Computed values

Calculations on orthorhombic CrNbN2 (chromium niobium nitride) in Imma, orthorhombic with DFT (PBEsol) yield a volume of 9.6 A^3/atom.

With PET-OMAD-S (machine-learned potential), we obtain for rhombohedral GeSi5C5Sn in R3, rhombohedral (+2% (0001) biaxial strain) a volume of 13.0 A^3/atom.